DFT results

With DFT (PBEsol), we obtain for FeNi₅Ga₂ (No. 139) (remark: doubtful: the cell and its end members may not have kept one structure) an E_mix (ref. Fe₃Ga and Ni₃Ga, both Pm3̄m) of 27.23 meV per atom.